{"formula": "RbMg2As2H", "sg": "I4mm", "xc": "r2SCAN meta-GGA", "theoretical Kane energy of the transition across the least direct gap [eV]": 0.45, "theoretical height of the onset of absorption above the band gap [eV]": 0.60}